Be6NiZn (R-3m, No. 166), Ga_Be center (next to 10 Be, 1 Ni and 3 Zn), substituted fraction x = 1/24 | r²SCAN | lattice constant a: 3.698 Å | lattice constant c: 18.56 Å | mean distance from the doped site to its 14 nearest neighbours: 2.529 Å | change in volume per atom: 3.217 %
TeSe2, Cl_Se center in a sheet, substituted fraction x = 1/24 | GGA-PBEsol | lattice constant a: 3.888 Å | lattice constant b: 5.143 Å | height between the outermost atoms: 2.475 Å | change in area per atom: -0.112 %
Cd3SSe2 (Cc), As substituting for S, 1 in 6 | r²SCAN | lattice constant a: 7.462 Å | lattice constant b: 12.72 Å | lattice constant c: 7.469 Å | mean distance from the doped site to its 4 nearest neighbours: 2.622 Å | change in volume per atom: 0.671 %
Ni3In4 (C2/m, No. 12) | r²SCAN | lattice constant a: 12.31 Å | lattice constant b: 4.143 Å | lattice constant c: 5.172 Å | density: 8.430 g/cm³ | mean distance to the nearest neighbour: 2.593 Å | β of the conventional cell: 108.4 °